DFT results

Crystal & Symmetry & Case & Theory & Remark & Result & lab value \\
\hline
BiInSe3 & - & neutral In-on-Bi antisite in a sheet, 35-atom cell & DFT (PBEsol) & doubtful & ionization energy 5.79 eV & - \\
Si$_4$TaTi$_3$ & Pmmm, #47 & Si$_\text{Ta}^{×}$, 32-atom simulation cell & DFT (PBEsol) & - & DOS near E$_F$ (about ±0.4 eV) 0.567 states/eV per atom & - \\
MoS$_3$Se$_3$W$_2$ & Cm, #8 & - & DFT (PBEsol) & doubtful: it includes the strain energy of another functional's geometry & enthalpy of formation -0.78 eV atom⁻¹ & - \\
SrAl2Si2 & P-3m1 & (11-20) surface, 6.3 Å film & DFT (PBEsol) & - & DOS near E$_F$ (about ±0.2 eV) 0.266 states/eV per atom & - \\
w-boron nitride(10$\bar{1}$0) surface & P6$_3$mc, #186 & 8.8 Å thick & DFT (r2SCAN) & - & ionization energy 6.54 eV & - \\
zinc germanate (Zn$_2$GeO$_4$) & I$\bar{4}$2d, #122 & (110) surface, 10.1 Å thick & HSE06@PBE & - & EA 5.83 eV & - \\
zirconium ditelluride (ZrTe$_2$) & P$\bar{3}$m1, #164 & 2D form, 4L & PBE+D3(BJ) & - & cleavage energy E$_{cl}$ 0.61 J/m2 & - \\
AgS$_3$Ta & Cmcm, #63 & V$_\text{S}^{×}$ (10-fold site), 30-atom supercell, referenced to the pure elements & DFT (PBE) & - & defect formation enthalpy ΔH$_f$ 1.69 eV & - \\
full-Heusler GeLiPd$_2$ & - & Ge$_\text{Pd}^{×}$, 32-atom supercell, referenced to the pure elements & rSCAN & doubtful: it includes the strain energy of another functional's geometry & defect formation enthalpy ΔH$_f$ 1.34 eV & - \\
HfZrS4 & P2/m & - & PBE+D3(BJ) & - & volume 21.7 Å³ per atom & - \\
gold (Au) & Fm$\bar{3}$m, #225 & (111) surface, 12.0 Å thick & WC & doubtful: it includes the strain energy of another functional's geometry & E$_{surf}$ 1.03 J/m2 & Au (fcc, Fm-3m): mean surface energy 1.4 J/m² (solid surface tension) \\
IrTe2 & P-3m1 & - & DFT-LDA & - & DOS near E$_F$ (about ±0.2 eV) 0.550 states/eV per atom; ⟨v$_F$⟩ 6.115 10⁵ m/s & - \\
orthorhombic nickel germanide & - & - & DFT (r2SCAN) & - & DOS near E$_F$ (about ±0.4 eV) 0.313 states/eV per atom & - \\
ruthenium (Ru) & - & thin film exposing the (10$\bar{1}$0) face, about 12 Å thick, with cobalt in place of the outermost ruthenium & AM05 & - & magnetic moment 0.32 Bohr magnetons per atom & - \\
ZrTiS2Se2 & P-3m1 & As substituting for Se, 1 in 8 & PBE+D3(BJ) & - & cell parameter a 3.524 Å; unit-cell edge length c 11.51 Å; ⟨d$_{NN}$⟩ (dopant site, 3-fold coordination) 2.693 Å; volume change per atom -1.414 % & - \\
alpha-sodium metavanadate(001) surface & C2/c, #15 & 11.1 Å thick & DFT-LDA & doubtful: it includes the strain energy of another functional's geometry & E$_{surf}$ 0.57 J/m2 & - \\